First-principles data

## Si0.5Ge0.5(100) p(2×2) buckled-dimer surface with 16.3 F atoms nm⁻² adsorbed on the initially clean surface, reaction 1/2 F2(g) → F(surface), simulation cell with a 1.23 nm² cross-section parallel to the surface
HSE06//r2SCAN+rVV10 results
remark: r2SCAN+rVV10 missed its lab check on metals; a rebuilt layer, which a real surface needn't reach; one random arrangement of the alloy
coverage-averaged reaction energy, 13.1 nm⁻² → this coverage: -3.72 eV

## beta-Ga2O3, beryllium–hydrogen complex (Be_{Ga}–H_{i}), charge 0, on the Ga site with 4 O at 1.84 to 1.87 Å, atom: O with 1 H at 0.97 Å, 1 Be at 1.94 Å and 2 Ga at 2.08 Å, 1.0 Å from the defect
PBEsol ΔSCF on r2SCAN geometries results
remark: such values missed their lab check
ΔE_B(O 1s) relative to the same site in the perfect lattice: 1.50 eV
O 1s core-level binding energy shift relative to the average over O sites in the perfect crystal: 1.28 eV

## ZrCl4 adsorbed on α-quartz SiO2(10-10) with 7.6 vicinal silanols per nm², molecularly adsorbed at 0.76 per nm²
r2SCAN+rVV10 results
remark: this method missed its lab check
E_ads (negative for stable adsorption): -1.02 eV

## argutite (GeO2), mercury on the germanium site (Hg_{Ge}), charge 0, spin 1, about D2h symmetry, nucleus: O with 3 Ge at 1.87 to 1.89 Å, 4.37 Å from the atom with the most spin, mean of 2 alike
DFT-HSE06 results
principal component of A(¹⁷O) with the smallest absolute value: -3.73 MHz
principal component of A(¹⁷O) with the second-largest magnitude: -3.77 MHz
largest-magnitude principal value of the ¹⁷O hyperfine tensor: -11.4 MHz
A_iso^core(¹⁷O): 1.95 MHz

## As on Ga's site with added H near the interface of Al2O3 on cation-terminated In0.5Ga0.5As(001), 0.6 Å into the In0.5Ga0.5As from interface 1, its upper cation-terminated (001) face against Al2O3
HISS results
remark: one site in one model; not checked against measurements
energy required to remove the H atom to a free neutral atom at fixed defect charge -1: 2.60 eV

## an O vacancy with added NH near the interface of amorphous SiO2 on amorphous InGaZnO4 (model 2), 0.5 Å into the amorphous InGaZnO4 from interface 1
DFT-HSE06 results
remark: one site in one model; the passivant doesn't stay bonded at the defect; includes a wider rearrangement of the stack; an unsure charge correction; this method missed its lab check
(+6/+5) charge transition level above the VBM of amorphous InGaZnO4: 1.11 eV
(+5/0) charge transition level above the VBM of amorphous InGaZnO4: 1.25 eV

## cubic SrTiO3 (Pm-3m) with W/(W+Ti) = 6.25% (1.0×10²¹ cm⁻³), periodic charge-neutral doping, pristine r2SCAN lattice constants, SOC not included
TASK on r2SCAN geometries results
remark: the same calculation in HSE06 missed its lab check
optical effective mass of the undoped host in the rigid-band approximation at the same electron concentration: 0.803 m_0
unscreened Drude plasma frequency of the pure host with equivalent rigid-band electron doping: 1.90 eV

## amorphous Ga-Zn mixed oxide with a molar Ga-to-Zn ratio of 1:1, O atom (neighbours Ga at 1.85 Å (which has 4 O), Ga at 1.86 Å (4 O), Zn at 2.10 Å (3 O); 3.36 Å from the defect) at an O vacancy (charge 0; the missing O was bonded to 2 Ga and 1 Zn; nearest metals Ga at 1.6 Å, Zn at 1.7 Å, Ga at 2.8 Å, Zn at 3.0 Å and Ga at 3.2 Å)
LAK with a full core hole on r2SCAN geometries results
remark: such values missed their lab check; a learned potential made the glass
chemical shift of the O K absorption edge onset vs. the same atom with the defect absent: -0.25 eV
O K-edge NEXAFS centroid shift referenced to the same atom without the defect: 0.00 eV

## vacuum-separated ZrO2 (100) slab containing 6 cation planes and constructed from the non-centrosymmetric orthorhombic structure (space group Pca2_1), 2 Ga_Zr (top cation layer) + 1 V_O per 1×2 cell, cell area 51 Å², clean slab, polar axis ∥ [001]
one-shot HSE06 on r2SCAN+rVV10 orbitals and geometries results
remark: the same calculation in r2SCAN+rVV10 missed its lab check; the doped film is only metastable; the doped film is only metastable with the dopants in the middle
energy change on moving Ga from the film's middle to the site, negative if favorable: -1.148 eV per Ga

## gaseous Al(GeH3)Cl2, name: dichloro(germyl)aluminium
binary-encounter-Bethe (BEB) theory on G0W0 levels//ωB97X-D3(BJ) results
remark: not checked against measurements
Maxwellian-averaged ionization rate coefficient at an electron temperature of 2 eV: 3.1e-16 m³/s
Maxwellian-averaged ionization rate coefficient at an electron temperature of 3 eV: 3e-15 m³/s
Maxwellian-averaged ionization rate coefficient at an electron temperature of 5 eV: 2.1e-14 m³/s
Maxwellian-averaged ionization rate coefficient at an electron temperature of 10 eV: 1.1e-13 m³/s

## GeSe glass, reaction Ge-Ge + HCl → Ge-Cl + H-Ge of one molecule with one Ge-Ge bond, at one 2.6 Å bond picked for a low transition state, with the attacked Ge bonded to 3 Se and 1 Ge, and the leaving Ge to 2 Se and 1 Ge at angles of 92° and 93° to the bond, at the transition state
r2SCAN+rVV10 results
remark: a learned potential made the glass; the highest of 2 saddles; the attacked bond doesn't fully break
net Bader charge of the germanium atom under attack: 0.71 e
Bader charge of the leaving germanium: 0.70 e
atoms-in-molecules (AIM) net charge of the molecule's chlorine: -0.58 e
Bader charge of the transferred hydrogen: 0.04 e

## amorphous In-Ga mixed oxide with a molar In-to-Ga ratio of 1:1, In atom (bonded to 6 O at 2.05 to 2.29 Å), no defects, quench #8
LAK on r2SCAN geometries results
remark: such values missed their lab check, which had only other elements; a learned potential made the glass
quadrupole coupling constant C_Q of ¹¹⁵In: 238 MHz